According to r2SCAN, trigonal Ni2ZnGe2 [P-3m1] has a Ni 3d PDOS at EF (states/eV/Ni atom) of 0.26, a Zn 3d PDOS at EF (states/eV/Zn atom) of 0.007, a Ge 4s PDOS at EF (states/eV/Ge atom) of 0.022 and a Ge 4p PDOS at EF (states/eV/Ge atom) of 0.21.
At the r2SCAN level, tetragonal Ti2CuZn [P4/mmm] shows a 3d orbital population per Ti atom (occupied states) of 3.1, a barycentre of the filled part of the Ti 3d band referenced to the Fermi energy of -1.47 eV, a 3d orbital population per Cu atom (occupied states) of 9.7, a barycentre of the filled part of the Cu 3d band referenced to the Fermi energy of -3.29 eV, a 3d orbital population per Zn atom (occupied states) of 9.9 and a barycentre of the filled part of the Zn 3d band referenced to the Fermi energy of -7.22 eV.
According to r2SCAN, tetragonal Rh2HfIn [I4/mmm] has a distance between the nearest rhodium and hafnium atoms of 2.80 Å and a distance between the nearest rhodium and indium atoms of 2.80 Å.
According to r2SCAN, TiIrSn [F-43m] has a free-carrier plasma frequency of 3.07 eV, an RMS Fermi velocity of 2.86 ×10⁵ m/s, a ρ·λ of 17.2 ×10⁻¹⁶ Ω m² and a transport spin polarisation of -94 %.
According to r2SCAN, Ni2InAl [P63/mmc] has an interband ε2 at 3 eV of 10 and an interband ε2 at 5 eV of 9.7.
According to r2SCAN, tetragonal CuAl2AsSe2 [I-4m2] has a zz component of the Cu electric-field-gradient tensor in its principal axis system of -1.40 ×10²¹ V/m², a Cu-site field-gradient asymmetry parameter of 0.00, a Cu quadrupolar coupling constant CQ (absolute value) of 7.43 MHz, a highest Cu NQR frequency of 3.71 MHz, a zz component of the Al electric-field-gradient tensor in its principal axis system of -0.84 ×10²¹ V/m² and an Al-site field-gradient asymmetry parameter of 0.42.
According to r²SCAN+rVV10, orthorhombic ZnSb2O3Cl2 [Pnma] has a linear pressure coefficient of Eg of -34.6 meV/GPa, a calculated bandgap volume deformation potential αV of 1.13 eV, a calculated V(∂Eg^dir/∂V) of 1.06 eV and a bulk modulus B of 32.8 GPa.
At the r2SCAN level, La3MgPd8 [R3m] shows a closest Pd–Pd contact distance of 2.71 Å, a distance between the nearest magnesium and palladium atoms of 3.01 Å and a distance between the nearest lanthanum and palladium atoms of 3.07 Å.